Computed values

rhombohedral Na2H6GeO6 (#148) was studied in DFT-PBEsol, where its V/N equals 8.3 Å³/atom. Within SevenNet-0 (machine-learned potential), trigonal CsCdBiBr6 (#149) is found to have a V/N of 43.5 Å³/atom. Within DFT (LDA), trigonal AgLiZnTe2 (#156) (remark: doubtful: the gap is so narrow that the bands may be inverted) is found to have a m_h* (harmonic average over directions) of 0.299 m_0. orthorhombic VWAl (#63) was studied in PET-OMat-S (machine-learned potential) (remark: without LO-TO splitting), where its maximum zone-center phonon frequency (no LO-TO splitting) equals 381 1/cm. Within SCAN+rVV10, triclinic Mg2BiAsP2 (#1) is found to have a calculated band gap of 0.94 eV. Within DFT-HSE06, tetragonal SrCuPF (#129) is found to have a V/N of 17.3 Å³/atom. Within DFT-HSE06, WSn3S6Te2 (P3m1) (on the lattice of WMo3S6Te2) (remark: doubtful) is found to have a density of states N(E) averaged over approximately E_F ± 0.4 eV of 0.210 states/eV per atom. Within DFT (LDA), hexagonal GaBNAs (#187) (at 1 GPa) (remark: doubtful: the gap is so narrow that the bands may be crossed or inverted) is found to have a calculated direct band gap of 0.293 eV. Within DFT-r2SCAN, tetragonal Na3PO4 (#121) is found to have a calculated direct band gap of 4.735 eV. tetragonal YCuMnGe2 (#119) (+0.75% uniaxial strain along [110]) was studied in DFT-PBEsol (remark: without LO-TO splitting), where its maximum zone-center phonon frequency (no LO-TO splitting) equals 270 1/cm. Within SevenNet-l3i5+D3(BJ) (machine-learned potential), cubic Rb2SrOsO6 (#225) is found to have a bulk modulus K of 71 GPa. tetragonal CsRbHgO2 (#107) was studied in DFT-HSE06, where its E_form equals -1.00 eV/atom. cubic Pt2AgSn (#225) was studied in DFT-HSE06, where its V/N equals 16.9 Å³/atom. monoclinic ordered Mg0.75Zn0.25Se0.25Te0.75 (#8) was studied in DFT-HSE06, where its electron effective mass equals 0.18 m_0. tetragonal BaGaAlTe4 (#125) was studied in DFT-PBEsol, where its second-order elastic constant C13 equals 14.83 GPa, its second-order elastic constant C33 equals 59.83 GPa, its second-order elastic constant C44 equals 14.53 GPa, its Voigt-Reuss-Hill Poisson ratio ν_VRH equals 0.260, its polycrystalline longitudinal elastic wave velocity v_l equals 2.889 km s⁻¹ and its polycrystalline transverse sound velocity equals 1.646 km s⁻¹. monoclinic BiSAt (#11) was studied in DFT-PBEsol, where its V/N equals 35.9 Å³/atom.